* Na2MgSe2 (Ibam): DFT-PBEsol bulk modulus K 27 GPa
* MoAs (P6₃/mmc): DFT-PBE near-Fermi-level density of states (DOS, window half-width ≈ 0.2 eV) 0.477 states/eV per atom
* ilmenite-type MnSnO₃, +1.5% uniaxial strain along [1-100]: PBE+U largest atomic spin magnetic moment 4.606 Bohr magnetons
* Ta₂C (Pbcn): WC near-Fermi-level density of states (DOS, window half-width ≈ 0.4 eV) 0.361 states/eV per atom